Computed values

VMoGaC (space group P-3m1) by DFT-r2SCAN -> optical absorption per unit volume of a small spherical particle in water between 400 and 700 nm 12 μm²/μm³, optical absorption per unit volume of a small spherical particle in water between 700 and 1350 nm 5.0 μm²/μm³
Li3Ag3ZnF8 (space group R-3m) by r2SCAN shifted to the HSE06 gap -> long-wavelength index of refraction 1.63, high-frequency relative permittivity 2.66, refractive index at 589 nm 1.65, optical birefringence (λ → ∞) 0.011, 589 nm birefringence 0.010, ν_d 43